Compound  Symmetry  Method  Remark  Maximum on-site magnetic moment [Bohr magnetons]  Magnetisation μ0M [T]  Absolute DOS spin polarization at EF [%]  Ferromagnetic stabilization energy relative to the lowest competing magnetic order [meV per magnetic atom]
AcAs₂Co₂  No. 139  r2SCAN  the magnetic order is undecided  1.01  0.25  14  2.4